Calculated properties

- CaAuBi (P63mc), r2SCAN structure: HSE06 + Boltzmann transport with a constant mean free path (remark: the same calculation in r2SCAN missed its lab check; without dispersion, so weakly bound layers or chains may lie too far apart; its Fermi surface is small, so slight doping could change this greatly; the mean Hall coefficient's sign depends on the scattering that is assumed; so anisotropic that a polycrystal's value can lie far from the mean) ordinary weak-field Hall coefficient at 295 K (negative if electron-like) (field along a) 100 ×10⁻¹⁰ m³/C, ordinary weak-field Hall coefficient at 295 K (negative if electron-like) (field along c) -98.9 ×10⁻¹⁰ m³/C, ordinary weak-field Hall coefficient at 295 K (negative if electron-like) (averaged over directions) 33.8 ×10⁻¹⁰ m³/C
- δ-Ga (R-3m), r2SCAN structure: HSE06 + Boltzmann transport with a constant relaxation time (remark: the same calculation in r2SCAN missed its lab check on Hall coefficients for a constant mean free path; the mean Hall coefficient's sign depends on the scattering that is assumed) ordinary weak-field Hall coefficient at 295 K (negative if electron-like) (field along a) 0.291 ×10⁻¹⁰ m³/C, ordinary weak-field Hall coefficient at 295 K (negative if electron-like) (field along c) 1.81 ×10⁻¹⁰ m³/C, ordinary weak-field Hall coefficient at 295 K (negative if electron-like) (averaged over directions) 0.796 ×10⁻¹⁰ m³/C
- La2MgNi2 (P4/mbm), r2SCAN structure: HSE06 + Boltzmann transport with a constant relaxation time (remark: the same calculation in r2SCAN missed its lab check on Hall coefficients for a constant mean free path) ordinary weak-field Hall coefficient at 295 K (negative if electron-like) (field along a) -0.286 ×10⁻¹⁰ m³/C, ordinary weak-field Hall coefficient at 295 K (negative if electron-like) (field along c) -1.21 ×10⁻¹⁰ m³/C, ordinary weak-field Hall coefficient at 295 K (negative if electron-like) (averaged over directions) -0.593 ×10⁻¹⁰ m³/C
- Y2CH2 (P-3m1), geometry optimized at the r²SCAN level: r2SCAN + SOC + Boltzmann transport with a constant mean free path (remark: the same calculation in r2SCAN missed its lab check; the mean Hall coefficient's sign depends on the scattering that is assumed) ordinary weak-field Hall coefficient at 295 K (negative if electron-like) (field along a) -57.1 ×10⁻¹⁰ m³/C, ordinary weak-field Hall coefficient at 295 K (negative if electron-like) (field along c) -37.5 ×10⁻¹⁰ m³/C, ordinary weak-field Hall coefficient at 295 K (negative if electron-like) (averaged over directions) -50.5 ×10⁻¹⁰ m³/C
- LuAg2 (I4/mmm), geometry optimized at the r²SCAN level: PBEsol + Boltzmann transport with a constant relaxation time (remark: the same calculation in r2SCAN missed its lab check on Hall coefficients for a constant mean free path) ordinary weak-field Hall coefficient at 295 K (negative if electron-like) (field along a) -3.61 ×10⁻¹⁰ m³/C, ordinary weak-field Hall coefficient at 295 K (negative if electron-like) (field along c) 0.571 ×10⁻¹⁰ m³/C, ordinary weak-field Hall coefficient at 295 K (negative if electron-like) (averaged over directions) -2.22 ×10⁻¹⁰ m³/C
- CaIrIn4 (Pmma), r2SCAN structure, axes b < c < a: r2SCAN + Boltzmann transport with a constant relaxation time (remark: this method missed its lab check on Hall coefficients for a constant mean free path) ordinary weak-field Hall coefficient at 295 K (negative if electron-like) (field along a) 9.59 ×10⁻¹⁰ m³/C, ordinary weak-field Hall coefficient at 295 K (negative if electron-like) (field along b) 10.7 ×10⁻¹⁰ m³/C, ordinary weak-field Hall coefficient at 295 K (negative if electron-like) (field along c) 7.78 ×10⁻¹⁰ m³/C, ordinary weak-field Hall coefficient at 295 K (negative if electron-like) (averaged over directions) 9.37 ×10⁻¹⁰ m³/C
- Fe2P-type Pt2Ge (P-62m), r2SCAN structure: HSE06 + Boltzmann transport with a constant relaxation time (remark: the same calculation in r2SCAN missed its lab check on Hall coefficients for a constant mean free path; the mean Hall coefficient's sign depends on the scattering that is assumed) ordinary weak-field Hall coefficient at 295 K (negative if electron-like) (field along a) 2.51 ×10⁻¹⁰ m³/C, ordinary weak-field Hall coefficient at 295 K (negative if electron-like) (field along c) -7.36 ×10⁻¹⁰ m³/C, ordinary weak-field Hall coefficient at 295 K (negative if electron-like) (averaged over directions) -0.778 ×10⁻¹⁰ m³/C
- SrAl2H2 (P-3m1), r2SCAN structure: LAK + Boltzmann transport with a constant relaxation time (remark: the same calculation in r2SCAN missed its lab check on Hall coefficients for a constant mean free path; its Fermi surface is small, so slight doping could change this greatly; the mean Hall coefficient's sign depends on the scattering that is assumed) ordinary weak-field Hall coefficient at 295 K (negative if electron-like) (field along a) -68.4 ×10⁻¹⁰ m³/C, ordinary weak-field Hall coefficient at 295 K (negative if electron-like) (field along c) 216 ×10⁻¹⁰ m³/C, ordinary weak-field Hall coefficient at 295 K (negative if electron-like) (averaged over directions) 26.4 ×10⁻¹⁰ m³/C
- YPdIn (P-62m), geometry optimized at the r²SCAN level: LAK + Boltzmann transport with a constant mean free path (remark: the same calculation in r2SCAN missed its lab check; may not be converged; so anisotropic that a polycrystal's value can lie far from the mean) ordinary weak-field Hall coefficient at 295 K (negative if electron-like) (field along a) 0.338 ×10⁻¹⁰ m³/C, ordinary weak-field Hall coefficient at 295 K (negative if electron-like) (field along c) 7.67 ×10⁻¹⁰ m³/C, ordinary weak-field Hall coefficient at 295 K (negative if electron-like) (averaged over directions) 2.78 ×10⁻¹⁰ m³/C
- HfPtAl (P-62c), geometry optimized at the r²SCAN level: PBEsol + Boltzmann transport with a constant mean free path (remark: the same calculation in r2SCAN missed its lab check; so anisotropic that a polycrystal's value can lie far from the mean) ordinary weak-field Hall coefficient at 295 K (negative if electron-like) (field along a) 2.49 ×10⁻¹⁰ m³/C, ordinary weak-field Hall coefficient at 295 K (negative if electron-like) (field along c) 21.7 ×10⁻¹⁰ m³/C, ordinary weak-field Hall coefficient at 295 K (negative if electron-like) (averaged over directions) 8.89 ×10⁻¹⁰ m³/C
- Heusler ScPd2In (Fm-3m), r2SCAN structure: PBEsol + Boltzmann transport with a constant relaxation time (remark: the same calculation in r2SCAN missed its lab check on Hall coefficients for a constant mean free path; the lattice has imaginary phonons at 295 K in one or more functionals) ordinary weak-field Hall coefficient at 295 K (negative if electron-like) 0.300 ×10⁻¹⁰ m³/C
- LaPd2As2 (I4/mmm), r2SCAN structure: PBEsol + Boltzmann transport with a constant mean free path (remark: the same calculation in r2SCAN missed its lab check) ordinary weak-field Hall coefficient at 295 K (negative if electron-like) (field along a) 3.92 ×10⁻¹⁰ m³/C, ordinary weak-field Hall coefficient at 295 K (negative if electron-like) (field along c) 2.63 ×10⁻¹⁰ m³/C, ordinary weak-field Hall coefficient at 295 K (negative if electron-like) (averaged over directions) 3.49 ×10⁻¹⁰ m³/C
- Pd13Ga5 (C2/m), r2SCAN structure, axes b < c < a: HSE06 + Boltzmann transport with a constant mean free path (remark: the same calculation in r2SCAN missed its lab check) ordinary weak-field Hall coefficient at 295 K (negative if electron-like) (averaged over directions) -2.26 ×10⁻¹⁰ m³/C
- V3GeN (Cmcm), after r2SCAN structural relaxation, unit cell with a < c < b: r2SCAN + SOC + Boltzmann transport with a constant relaxation time (remark: the same calculation in r2SCAN missed its lab check on Hall coefficients for a constant mean free path; a lower, magnetic state may exist; a component's sign depends on the scattering that is assumed) ordinary weak-field Hall coefficient at 295 K (negative if electron-like) (field along a) -1.18 ×10⁻¹⁰ m³/C, ordinary weak-field Hall coefficient at 295 K (negative if electron-like) (field along b) -1.44 ×10⁻¹⁰ m³/C, ordinary weak-field Hall coefficient at 295 K (negative if electron-like) (field along c) -4.90 ×10⁻¹⁰ m³/C, ordinary weak-field Hall coefficient at 295 K (negative if electron-like) (averaged over directions) -2.51 ×10⁻¹⁰ m³/C
- LiAuSn (P63/mmc), geometry optimized at the r²SCAN level: r2SCAN + SOC + Boltzmann transport with a constant mean free path (remark: the same calculation in r2SCAN missed its lab check) ordinary weak-field Hall coefficient at 295 K (negative if electron-like) (field along a) 0.469 ×10⁻¹⁰ m³/C, ordinary weak-field Hall coefficient at 295 K (negative if electron-like) (field along c) 5.24 ×10⁻¹⁰ m³/C, ordinary weak-field Hall coefficient at 295 K (negative if electron-like) (averaged over directions) 2.06 ×10⁻¹⁰ m³/C
- Sc2Ni2In (P4/mbm), r2SCAN structure: LAK + Boltzmann transport with a constant relaxation time (remark: the same calculation in r2SCAN missed its lab check on Hall coefficients for a constant mean free path; so anisotropic that a polycrystal's value can lie far from the mean) ordinary weak-field Hall coefficient at 295 K (negative if electron-like) (field along a) -0.277 ×10⁻¹⁰ m³/C, ordinary weak-field Hall coefficient at 295 K (negative if electron-like) (field along c) -20.3 ×10⁻¹⁰ m³/C, ordinary weak-field Hall coefficient at 295 K (negative if electron-like) (averaged over directions) -6.94 ×10⁻¹⁰ m³/C
- cubic Laves phase YRh2, geometry optimized at the r²SCAN level: HSE06 + Boltzmann transport with a constant relaxation time (remark: the same calculation in r2SCAN missed its lab check on Hall coefficients for a constant mean free path) ordinary weak-field Hall coefficient at 295 K (negative if electron-like) -0.379 ×10⁻¹⁰ m³/C
- Heusler MgNi2In (Fm-3m), geometry optimized at the r²SCAN level: r2SCAN + SOC + Boltzmann transport with a constant mean free path (remark: the same calculation in r2SCAN missed its lab check; the mean Hall coefficient's sign depends on the scattering that is assumed) ordinary weak-field Hall coefficient at 295 K (negative if electron-like) 0.083 ×10⁻¹⁰ m³/C
- SrPtSb (P-6m2), geometry optimized at the r²SCAN level: PBEsol + Boltzmann transport with a constant relaxation time (remark: the same calculation in r2SCAN missed its lab check on Hall coefficients for a constant mean free path; without dispersion, so weakly bound layers or chains may lie too far apart; so anisotropic that a polycrystal's value can lie far from the mean) ordinary weak-field Hall coefficient at 295 K (negative if electron-like) (field along a) 2.15 ×10⁻¹⁰ m³/C, ordinary weak-field Hall coefficient at 295 K (negative if electron-like) (field along c) 6.40 ×10⁻¹⁰ m³/C, ordinary weak-field Hall coefficient at 295 K (negative if electron-like) (averaged over directions) 3.57 ×10⁻¹⁰ m³/C
- YAuAl (Pnma), at the r2SCAN equilibrium geometry, lattice constants ordered b < a < c: HSE06 + Boltzmann transport with a constant relaxation time (remark: the same calculation in r2SCAN missed its lab check on Hall coefficients for a constant mean free path; a component's sign depends on the scattering that is assumed; so anisotropic that a polycrystal's value can lie far from the mean) ordinary weak-field Hall coefficient at 295 K (negative if electron-like) (field along a) 7.13 ×10⁻¹⁰ m³/C, ordinary weak-field Hall coefficient at 295 K (negative if electron-like) (field along b) 0.194 ×10⁻¹⁰ m³/C, ordinary weak-field Hall coefficient at 295 K (negative if electron-like) (field along c) 2.96 ×10⁻¹⁰ m³/C, ordinary weak-field Hall coefficient at 295 K (negative if electron-like) (averaged over directions) 3.43 ×10⁻¹⁰ m³/C
- LaNiSn2 (Cmcm), r2SCAN structure, axes a < c < b: HSE06 + Boltzmann transport with a constant relaxation time (remark: the same calculation in r2SCAN missed its lab check on Hall coefficients for a constant mean free path) ordinary weak-field Hall coefficient at 295 K (negative if electron-like) (field along a) 7.46 ×10⁻¹⁰ m³/C, ordinary weak-field Hall coefficient at 295 K (negative if electron-like) (field along b) 0.139 ×10⁻¹⁰ m³/C, ordinary weak-field Hall coefficient at 295 K (negative if electron-like) (field along c) 2.05 ×10⁻¹⁰ m³/C, ordinary weak-field Hall coefficient at 295 K (negative if electron-like) (averaged over directions) 3.22 ×10⁻¹⁰ m³/C
- orthorhombic Ta2NiSe5, r²SCAN geometry, a < b < c setting: LAK + Boltzmann transport with a constant relaxation time (remark: the same calculation in r2SCAN missed its lab check on Hall coefficients for a constant mean free path; without dispersion, so weakly bound layers or chains may lie too far apart; the mean Hall coefficient's sign depends on the scattering that is assumed; so anisotropic that a polycrystal's value can lie far from the mean) ordinary weak-field Hall coefficient at 295 K (negative if electron-like) (field along a) -18.8 ×10⁻¹⁰ m³/C, ordinary weak-field Hall coefficient at 295 K (negative if electron-like) (field along b) 126 ×10⁻¹⁰ m³/C, ordinary weak-field Hall coefficient at 295 K (negative if electron-like) (field along c) -72.8 ×10⁻¹⁰ m³/C, ordinary weak-field Hall coefficient at 295 K (negative if electron-like) (averaged over directions) 11.3 ×10⁻¹⁰ m³/C
- BaIrIn2 (Cmcm), r2SCAN structure, axes a < c < b: HSE06 + Boltzmann transport with a constant relaxation time (remark: the same calculation in r2SCAN missed its lab check on Hall coefficients for a constant mean free path; a component's sign depends on the scattering that is assumed; so anisotropic that a polycrystal's value can lie far from the mean) ordinary weak-field Hall coefficient at 295 K (negative if electron-like) (field along a) 1.02 ×10⁻¹⁰ m³/C, ordinary weak-field Hall coefficient at 295 K (negative if electron-like) (field along b) 4.30 ×10⁻¹⁰ m³/C, ordinary weak-field Hall coefficient at 295 K (negative if electron-like) (field along c) 3.42 ×10⁻¹⁰ m³/C, ordinary weak-field Hall coefficient at 295 K (negative if electron-like) (averaged over directions) 2.92 ×10⁻¹⁰ m³/C
- CaAl2Ge2 (P-3m1), r2SCAN structure: r2SCAN + Boltzmann transport with a constant mean free path (remark: this method missed its lab check; its Fermi surface is small, so slight doping could change this greatly; the mean Hall coefficient's sign depends on the scattering that is assumed; the bands' parts of the mean Hall coefficient nearly cancel, so unequal scattering could change even its sign; so anisotropic that a polycrystal's value can lie far from the mean) ordinary weak-field Hall coefficient at 295 K (negative if electron-like) (field along a) -43.3 ×10⁻¹⁰ m³/C, ordinary weak-field Hall coefficient at 295 K (negative if electron-like) (field along c) -56.2 ×10⁻¹⁰ m³/C, ordinary weak-field Hall coefficient at 295 K (negative if electron-like) (averaged over directions) -47.6 ×10⁻¹⁰ m³/C